DFT results

According to DFT (r2SCAN), Au4 Hf2 Pd3 (C2/m, no. 12) (uniaxial [010] strain of +2.4%, laterally clamped) has a mean nearest-neighbor separation of 2.823 angstrom, a shortest Pd nearest-neighbour distance of 2.778 angstrom and a longest Pd–X distance (X = first-shell neighbor) of 2.997 angstrom.

According to DFT (PBEsol), MgY5Mn3Ni3 (Imm2) (on the lattice of MgSc5Mn3Ni3) has a mean nearest-neighbor separation of 2.659 angstrom and a mean Y-site bond distance (CN = 14) of 2.916 angstrom.

At the DFT (r2SCAN) level, Pt4 Rh3 (Immm, no. 71) (uniaxial [001] strain of +2.4%, laterally clamped) shows a mean nearest-neighbor separation of 2.749 angstrom, a shortest Rh nearest-neighbour distance of 2.749 angstrom and a longest Rh–X distance (X = first-shell neighbor) of 2.873 angstrom.

According to DFT (PBEsol), Cu1 Pt4 Ti1 (F-43m, no. 216) (keeping the TiCo₄Cu lattice) has a mean nearest-neighbor separation of 2.428 angstrom and a mean Pt-site bond distance (CN = 6) of 2.299 angstrom.

At the hybrid DFT (HSE06) level, ordered Cs₀.₅K₀.₅AuCl₄ (C2, no. 5) (sheared by +4.5% between the [010] and [001] axes) shows a mean nearest-neighbor separation of 2.487 angstrom, a shortest Cs nearest-neighbour distance of 3.576 angstrom and a longest Cs–X distance (X = first-shell neighbor) of 3.761 angstrom.

At the DFT (PBEsol) level, Co1 Ga1 Nb1 (P-62m, no. 189) (keeping the NbCoSn lattice) shows a mean nearest-neighbor separation of 2.575 angstrom and a mean Ga-site bond distance (CN = 12) of 2.832 angstrom.

At the DFT (PBEsol) level, HgInAs (C2/m) (+2.4% uniaxial strain along [001], other dimensions held) shows a mean nearest-neighbor separation of 2.796 angstrom, a shortest As nearest-neighbour distance of 2.609 angstrom and a longest As–X distance (X = first-shell neighbor) of 3.300 angstrom.

At the DFT (r2SCAN) level, copper(I) hexafluoroantimonate (CuSbF₆) (Fm-3m, no. 225) (remark: doubtful) shows a mean nearest-neighbor separation of 1.964 angstrom.

According to DFT (r2SCAN), Ga1 In4 N6 Sc1 (P3, no. 143) (keeping the In₄GaAlN₆ lattice) has a mean nearest-neighbor separation of 2.028 angstrom and a mean Sc-site bond distance (CN = 4) of 2.084 angstrom.

According to DFT (r2SCAN), P1 Sb3 Ti1 (Pm, no. 6) (uniaxial [010] strain of +3%, laterally clamped) has a mean nearest-neighbor separation of 2.677 angstrom, a shortest P nearest-neighbour distance of 2.455 angstrom and a longest P–X distance (X = first-shell neighbor) of 2.833 angstrom.

At the DFT (r2SCAN) level, Hg3 Ru2 Y1 (P6/mmm, no. 191) (keeping the YRu₂Zn₃ lattice) shows a mean nearest-neighbor separation of 2.654 angstrom and a mean Hg-site bond distance (CN = 8) of 2.590 angstrom.

At the DFT (r2SCAN) level, Hf2VWC4 (C2/m) (on the lattice of Hf2NbWC4) shows a mean nearest-neighbor separation of 2.226 angstrom and a mean V-site bond distance (CN = 6) of 2.206 angstrom.